Q: What does HSE06 give for Au₈Cu₄Bi (space group C2/m)?
A: The average DOS within approximately ±0.4 eV of the Fermi level is 0.285 states/eV per atom.

Q: What does r2SCAN give for TaMo3Se4S2Te2 (space group Cm)?
A: The average DOS within approximately ±0.4 eV of the Fermi level is 0.324 states/eV per atom.

Task: estimate the r2SCAN result for Au₆Cu₃Ga₂ (space group P1̄).
Answer: average DOS within approximately ±0.4 eV of the Fermi level 0.277 states/eV per atom

Task: estimate the PBEsol result for La substituting for Zr in Zr2Si (space group I4/mcm) (1 in 16).
Answer: average DOS within approximately ±0.4 eV of the Fermi level 0.680 states/eV per atom

Task: estimate the HSE06 result for Au₃Cu₄InSn₈ (space group P3m1).
Answer: average DOS within approximately ±0.4 eV of the Fermi level 0.344 states/eV per atom

Task: estimate the HSEsol result for Ca₃LaPd₄ (space group P4/mmm).
Answer: average DOS within approximately ±0.4 eV of the Fermi level 0.299 states/eV per atom

Task: estimate the r2SCAN result for Fe substituting for Pd in Pd2CuAl (space group I4/mmm) (25% Fe).
Answer: average DOS within approximately ±0.4 eV of the Fermi level 0.409 states/eV per atom, spin polarization around the Fermi energy -31.15 %, M_tot per cell 2.34 μB and maximum local spin moment 2.643 μB

Task: estimate the LDA result for a Sc dopant on a Nb site (Sc_{Nb}) in NbRh (space group P4/mmm) (substitution level 1/16).
Answer: average DOS within approximately ±0.4 eV of the Fermi level 0.874 states/eV per atom

Q: What does r2SCAN give for SrAu2Al (space group Cmcm)?
A: The average DOS within approximately ±0.4 eV of the Fermi level is 0.419 states/eV per atom.

Task: estimate the r2SCAN result for a neutral Nb vacancy (site 3 of 5) in Nb12InSb3 (space group Pmmm) (32-atom cell) (remark: doubtful: the average over energy may be far from the value at the Fermi level itself, and can even change the other way).
Answer: average DOS within approximately ±0.4 eV of the Fermi level 0.814 states/eV per atom

Q: What does HSE06 give for a neutral Si self-interstitial (Siᵢ) in ordered Zr₀.₅Ti₀.₅CuSi₂ (space group P4mm) (32 atoms/cell)?
A: The average DOS within approximately ±0.4 eV of the Fermi level is 0.172 states/eV per atom.

Task: estimate the PBEsol result for an As dopant on a Te site (As_{Te}) in Cu₂HgGeSe₂Te₂ (space group C2) (substitution level 1/8).
Answer: average DOS within approximately ±0.4 eV of the Fermi level 0.276 states/eV per atom

Q: What does rev-vdW-DF2 give for a Fe dopant on a Nb site (Fe_{Nb}) in A15 Nb₃Al (substitution level 1/24)?
A: The average DOS within approximately ±0.4 eV of the Fermi level is 1.208 states/eV per atom.

Task: estimate the optB88-vdW result for ZrNb₂MoS₈ (space group Imm2).
Answer: average DOS within approximately ±0.4 eV of the Fermi level 0.675 states/eV per atom

Q: What does HSE06 give for a Sn dopant on an Al site (Sn_{Al}) in WAl₁₂ (space group Im3̄) (substitution level 1/24)?
A: The average DOS within approximately ±0.4 eV of the Fermi level is 0.250 states/eV per atom.

Task: estimate the PBEsol result for Fe₄Ga₃Ge (space group P4/mmm).
Answer: average DOS within approximately ±0.4 eV of the Fermi level 1.025 states/eV per atom, spin polarization around the Fermi energy -38.09 % and maximum local spin moment 0.723 μB

Q: What does r2SCAN give for CaAg₂In₅ (space group Immm)?
A: The average DOS within approximately ±0.4 eV of the Fermi level is 0.296 states/eV per atom.

Task: estimate the HSE06+D3(BJ) result for the neutral Se vacancy (V_{Se}) (next to 3 Mo) in NbMo₃S₄Se₄ (space group P6̄m2) (36 atoms/cell).
Answer: average DOS within approximately ±0.4 eV of the Fermi level 0.193 states/eV per atom

Task: estimate the PBEsol result for a neutral Ti vacancy in Ti2NbTa2C5 (space group R-3m) (40-atom cell).
Answer: average DOS within approximately ±0.4 eV of the Fermi level 0.294 states/eV per atom

Q: What does PBEsol give for the neutral Pt vacancy (V_{Pt}) in Ta₄FePt (space group P4/mcc) (24 atoms/cell)?
A: The average DOS within approximately ±0.4 eV of the Fermi level is 1.010 states/eV per atom.

Task: estimate the PBEsol result for the neutral Ga vacancy (V_{Ga}) in TiFe₂Ga (space group Fm3̄m) (32 atoms/cell).
Answer: average DOS within approximately ±0.4 eV of the Fermi level 0.807 states/eV per atom, spin polarization around the Fermi energy -55.31 %, M_tot per cell 10.48 μB and maximum local spin moment 1.420 μB

Task: estimate the r2SCAN result for the neutral Ti vacancy (V_{Ti}) (site 1 of 2) in Ti₆CO₂ (space group Pnnm) (36 atoms/cell).
Answer: average DOS within approximately ±0.4 eV of the Fermi level 0.682 states/eV per atom

Q: What does vdW-DF2 give for SrLaAgZn (space group Pm)?
A: The average DOS within approximately ±0.4 eV of the Fermi level is 0.935 states/eV per atom.

Task: estimate the WC result for Hf3Rh2CuGaAl2 (space group Cm).
Answer: average DOS within approximately ±0.4 eV of the Fermi level 0.383 states/eV per atom